Computed values

## wurtzite Ga0.75Sc0.25N doped with 8.33% Lu on the cation sites, fully relaxed, single Ga32Sc12Lu4N48 SQS
r2SCAN+rVV10 results
cell volume normalised by the number of cation sites: 24.74 Å³
unit-cell c/a ratio: 1.566
⟨u⟩: 0.3880

## amorphous In-Ga-Zn-O (In:Ga:Zn = 4:2:3), In atom (neighbours O at 2.12, 2.14, 2.21, 2.28 and 2.37 Å; H at 1.82 Å; nearest metal Zn at 3.06 Å; 1.82 Å from the defect) at interstitial H (charge -1; as H on metal; nearest metals In at 1.8 Å, In at 2.0 Å, Ga at 2.1 Å, In at 2.6 Å and In at 3.5 Å)
LAK ΔSCF on r2SCAN geometries results
remark: not checked against measurements; a learned potential made the glass; usually not the lowest form at this charge; without the cell's charged background, about 0.2 eV higher per unit of positive charge
In 3d XPS binding energy shift vs. the mean over In atoms in the defect-free film: -0.24 eV